DFT results

PET-OMat-S (machine-learned potential) predicts that a P substitutional on C in trigonal HfNbC2 (P3m1) (1 in every 18 substituted) has a substitution energy of 0.64 eV.

GGA-PBE predicts that a Pb substitutional on Ga (site 2 of 3) in monoclinic ordered Ga1.5Al0.5O3 (Cm) (1 in every 9 substituted) has a substitution energy of 4.14 eV.

GGA-PBE predicts that V substituting for Ge (site 2 of 3) in Ge3Si3N8 (Cc) (1 in 6) has a substitution energy of -0.79 eV.

GGA-PBEsol gives a Mg substitutional on In in tetragonal ordered InSb0.5As0.5 (P-4m2) (1 in every 16 substituted) a substitution energy of -0.12 eV.

PET-OMAD-S (machine-learned potential) gives Mg substituting for In in InLiO (Cmmm) (under -0.8% of biaxial strain in the (110) plane (on the ordered crystal's own axes), 1 in 8) a substitution energy of -1.15 eV.

GGA-PBE gives an Au substitutional on Ag in rock-salt silver chloride (Fm-3m) (1 in every 16 substituted) (remark: doubtful: it includes the strain energy of another functional's geometry) a substitution energy of 1.28 eV.

r²SCAN predicts that an In substitutional on Cd in trigonal MgCdSSe (P3m1) (1 in every 9 substituted) (remark: doubtful: it includes the strain energy of another functional's geometry) has a substitution energy of 1.15 eV.

PET-OMat-S (machine-learned potential) gives Ga substituting for Sn in Mg2SnSiN4 (I-4) (1 in 4) a substitution energy of 0.10 eV.

PET-OMAD-S (machine-learned potential) gives an In substitutional on Si in trigonal ordered Ge0.875Si0.125 (P3m1) (1 in every 4 substituted) a substitution energy of 0.58 eV.

PET-OMat-S (machine-learned potential) gives a Fe substitutional on Ti in δ-titanium hydride (1 in every 8 substituted) a substitution energy of 1.75 eV.

GGA-PBE predicts that Y on a lattice site in cubic lithium metal (Im-3m) (1 in every 54 substituted) has a substitution energy of 0.70 eV.

GGA-PBE predicts that a Si substitutional on P in a sheet of MnPTe3 (1 in every 6 substituted) has a substitution energy of -0.84 eV.

GGA-PBE gives a Pb substitutional on In in monoclinic ordered Sc0.6In0.4N (C2/m) (1 in every 6 substituted) a substitution energy of 2.36 eV.

r²SCAN predicts that an O substitutional on B in AlB2-type hafnium diboride (1 in every 16 substituted) has a substitution energy of 1.86 eV.

MACE-MPA-0 (machine-learned potential) gives a Ti substitutional on Zr in tetragonal Hf2ZrCN2 (I4/mmm) (1 in every 5 substituted) a substitution energy of 0.06 eV.

GGA-PBE gives Sr substituting for K (16-fold site) in K3LiGe4 (Pnma) (1 in 12) (remark: doubtful: it includes the strain energy of another functional's geometry) a substitution energy of 0.15 eV.